Calculated properties

ωB97M-V/C-PCM//B3LYP-D4 predicts that the aqueous-phase attack of the OH⁻ ion that cleaves the Si–N bond of Si(NH$_2$)(OH)$_2$-N(SiH$_3$)$_2$ (a cluster representing silicon nitride) (3 further explicit waters, etchant at 1 mol/L, associative path) (remark: this method missed its lab check; the change with temperature is unreliable; ωB97M-V's Si-N barriers are far below those from measured etch rates) has a decadic logarithm of the Eyring–Polanyi rate per bond in s⁻¹ at 80 °C with etchant at 1 mol dm⁻³ of 4.2.

rev-vdW-DF2 predicts that H–I bond cleavage in adsorbed HI, leaving H* and I*, on NiSi$_2$(111) with Si termination (remark: this method missed its lab check) has a forward activation barrier from the adsorbed reactant of 0.17 eV and an E$_{TS}$ relative to the gas-phase reactant of -0.11 eV.